DFT results

Within PET-MAD-S 1.6 (machine-learned potential), In₅ScN₆ (Cm) is found to have an isotropic shear modulus μ (Hill approximation) of 53.18 GPa and a Young's modulus (Voigt–Reuss–Hill average) of 141.2 GPa.
Within PBE, NiC3P4 (I-42m) (at 4 GPa) is found to have a lattice constant a of 4.501 Å, a lattice constant c of 8.873 Å, a density ρ of 4.038 g cm⁻³, an average nearest-neighbor distance of 1.909 Å and a C-site bond length averaged over the 4 nearest neighbours of 1.919 Å.